According to rev-vdW-DF2, hydrogen transfer from adsorbed Ta(NH3)I to the N-terminated ε-TaN(10-11) surface to form adsorbed Ta(NH2)I (remark: the barrier may be too low, as DFT didn't follow the whole path) has a N-H distance in the transition state (breaking bond) of 1.33 Å, a magnitude of the transition state's imaginary frequency (rigid slab) of 1235 cm-1, a net Bader charge on the adsorbate in the transition state of 0.49 e and a zero-point correction to the forward barrier of -0.18 eV.
At the rev-vdW-DF2 level, NH* + O* → OH* + N* on Ir(111) shows a N-H distance in the transition state (breaking bond) of 1.25 Å, a H-O distance in the transition state (forming bond) of 1.32 Å, a magnitude of the transition state's imaginary frequency (rigid slab) of 1531 cm-1, a net Bader charge on the adsorbate in the transition state of -1.20 e and a zero-point correction to the forward barrier of -0.14 eV.
At the rev-vdW-DF2 level, the reaction NH3* + F* → NH2* + HF* on N/Ti-terminated TiN(100) (remark: freeing the products takes more than this barrier; a reactant or product has no intact minimum) shows a N-H distance in the transition state (breaking bond) of 3.71 Å, a H-F distance in the transition state (forming bond) of 0.95 Å, a magnitude of the transition state's imaginary frequency (rigid slab) of 296 cm-1, a net Bader charge on the adsorbate in the transition state of -0.58 e and a zero-point correction to the forward barrier of -0.13 eV.
At the rev-vdW-DF2 level, the surface reaction (CH3)3CNH_ads → (CH3)3CN_ads + H_ads on single-crystal Mo(111) shows a N-H distance in the transition state (breaking bond) of 1.51 Å, a magnitude of the transition state's imaginary frequency (rigid slab) of 1345 cm-1, a net Bader charge on the adsorbate in the transition state of -0.93 e and a zero-point correction to the forward barrier of -0.22 eV.
At the rev-vdW-DF2 level, the elementary step CHNH* → HCN* + H* on the Si-terminated (011) surface of IrSi (axes b < a < c) shows a N-H distance in the transition state (breaking bond) of 1.37 Å, a magnitude of the transition state's imaginary frequency (rigid slab) of 1364 cm-1, a net Bader charge on the adsorbate in the transition state of -0.77 e and a zero-point correction to the forward barrier of -0.21 eV.
At the rev-vdW-DF2 level, surface decomposition of CH2NH* to CH2N* + H* on the Al termination of θ-CuAl2(001) shows a N-H distance in the transition state (breaking bond) of 1.56 Å, a magnitude of the transition state's imaginary frequency (rigid slab) of 1281 cm-1, a net Bader charge on the adsorbate in the transition state of -2.17 e and a zero-point correction to the forward barrier of -0.22 eV.
According to rev-vdW-DF2, the formation of MoNI2* and H* from Mo(NH)I2* on the Mo/N-terminated β-Mo2N(001) slab has a N-H distance in the transition state (breaking bond) of 1.39 Å, a magnitude of the transition state's imaginary frequency (rigid slab) of 1282 cm-1, a net Bader charge on the adsorbate in the transition state of -1.21 e and a zero-point correction to the forward barrier of -0.18 eV.
According to rev-vdW-DF2, the reaction CH3C(CH3)NH2* → CH3C(CH3)NH* + H* on Rh(111) has a N-H distance in the transition state (breaking bond) of 1.43 Å, a magnitude of the transition state's imaginary frequency (rigid slab) of 1156 cm-1, a net Bader charge on the adsorbate in the transition state of -0.11 e and a zero-point correction to the forward barrier of -0.20 eV.
According to rev-vdW-DF2, dissociation of adsorbed CHNH into HCN* and H* on Al-terminated Al3Ti(110) has a N-H distance in the transition state (breaking bond) of 1.57 Å, a magnitude of the transition state's imaginary frequency (rigid slab) of 925 cm-1 and a zero-point correction to the forward barrier of -0.22 eV.
According to rev-vdW-DF2, NH2* + O* -> NH* + OH* on Cu (111) has a N-H distance in the transition state (breaking bond) of 1.33 Å, a H-O distance in the transition state (forming bond) of 1.22 Å, a magnitude of the transition state's imaginary frequency (rigid slab) of 1410 cm-1, a net Bader charge on the adsorbate in the transition state of -1.34 e and a zero-point correction to the forward barrier of -0.16 eV.
At the rev-vdW-DF2 level, HN(CH3)2(ads) → N(CH3)2(ads) + H(ads) on Si-terminated tetragonal WSi2(112) shows a N-H distance in the transition state (breaking bond) of 1.53 Å, a magnitude of the transition state's imaginary frequency (rigid slab) of 1091 cm-1, a net Bader charge on the adsorbate in the transition state of -0.63 e and a zero-point correction to the forward barrier of -0.23 eV.
According to rev-vdW-DF2, dissociation of adsorbed CHNH into HCN* and H* on Al-terminated RuAl(100) (remark: a much lower path may exist) has a N-H distance in the transition state (breaking bond) of 1.39 Å, a magnitude of the transition state's imaginary frequency (rigid slab) of 1250 cm-1, a net Bader charge on the adsorbate in the transition state of -1.33 e and a zero-point correction to the forward barrier of -0.20 eV.
According to rev-vdW-DF2, NH* dissociation to H* and N* on Ru/Si-terminated RuSi(110) (CsCl structure) has a N-H distance in the transition state (breaking bond) of 1.55 Å, a magnitude of the transition state's imaginary frequency (rigid slab) of 1135 cm-1, a net Bader charge on the adsorbate in the transition state of -1.27 e and a zero-point correction to the forward barrier of -0.17 eV.
At the rev-vdW-DF2 level, the reaction NH2NH* → NH2N* + H* on Ru(10-11) shows a N-H distance in the transition state (breaking bond) of 1.34 Å, a magnitude of the transition state's imaginary frequency (rigid slab) of 1080 cm-1, a net Bader charge on the adsorbate in the transition state of -0.36 e and a zero-point correction to the forward barrier of -0.25 eV.
According to rev-vdW-DF2, the reaction NH3* + O* → NH2* + OH* on Si-terminated C49-TiSi2(021) (axes a < c < b) has a N-H distance in the transition state (breaking bond) of 1.35 Å, a H-O distance in the transition state (forming bond) of 1.22 Å, a magnitude of the transition state's imaginary frequency (rigid slab) of 1042 cm-1, a net Bader charge on the adsorbate in the transition state of -1.49 e and a zero-point correction to the forward barrier of -0.13 eV.
According to rev-vdW-DF2, NH3* → NH2* + H* on Al/Sc-terminated Al3Sc(111) has a N-H distance in the transition state (breaking bond) of 1.32 Å, a magnitude of the transition state's imaginary frequency (rigid slab) of 1324 cm-1, a net Bader charge on the adsorbate in the transition state of -0.70 e and a zero-point correction to the forward barrier of -0.18 eV.
According to rev-vdW-DF2, the surface reaction CH2CNHC_ads → CH2CNC_ads + H_ads on single-crystal Co(0001) has a N-H distance in the transition state (breaking bond) of 1.43 Å, a magnitude of the transition state's imaginary frequency (rigid slab) of 1364 cm-1, a net Bader charge on the adsorbate in the transition state of -0.99 e and a zero-point correction to the forward barrier of -0.20 eV.
According to rev-vdW-DF2, the NH3(a) + F(a) → NH2(a) + HF(a) reaction on the Si-terminated (10-11) slab of hexagonal MoSi2 has a N-H distance in the transition state (breaking bond) of 1.49 Å, a H-F distance in the transition state (forming bond) of 1.06 Å, a magnitude of the transition state's imaginary frequency (rigid slab) of 133 cm-1, a net Bader charge on the adsorbate in the transition state of -0.78 e and a zero-point correction to the forward barrier of -0.11 eV.
According to rev-vdW-DF2, the reaction of adsorbed NH3 with adsorbed Cl to form adsorbed NH2 and adsorbed HCl on the Si-terminated (111) facet of NiSi2 has a N-H distance in the transition state (breaking bond) of 2.76 Å, a H-Cl distance in the transition state (forming bond) of 1.31 Å, a magnitude of the transition state's imaginary frequency (rigid slab) of 221 cm-1, a net Bader charge on the adsorbate in the transition state of -0.77 e and a zero-point correction to the forward barrier of -0.20 eV.
According to rev-vdW-DF2, the reaction Hf(NH3)Cl4* → Hf(NH2)Cl4* + H* on Hf/N-terminated HfN(100) (remark: the program warned about an electronic state; a much lower path may exist) has a N-H distance in the transition state (breaking bond) of 1.39 Å, a magnitude of the transition state's imaginary frequency (rigid slab) of 1463 cm-1, a net Bader charge on the adsorbate in the transition state of -0.78 e and a zero-point correction to the forward barrier of -0.16 eV.
According to rev-vdW-DF2, the reaction NH3* + Cl* → NH2* + HCl* on Ni/Si-terminated NiSi(010) (axes b < a < c) has a N-H distance in the transition state (breaking bond) of 2.65 Å, a H-Cl distance in the transition state (forming bond) of 1.31 Å, a magnitude of the transition state's imaginary frequency (rigid slab) of 278 cm-1, a net Bader charge on the adsorbate in the transition state of -0.80 e and a zero-point correction to the forward barrier of -0.19 eV.
According to rev-vdW-DF2, the reaction acac* + N2H4* → Hacac* + NH2NH* on Ni(111) (Hacac: acetylacetone (enol), acac: acetylacetonate) has a N-H distance in the transition state (breaking bond) of 1.51 Å, a O-H distance in the transition state (forming bond) of 1.10 Å, a magnitude of the transition state's imaginary frequency (rigid slab) of 136 cm-1, a net Bader charge on the adsorbate in the transition state of -0.90 e and a zero-point correction to the forward barrier of -0.11 eV.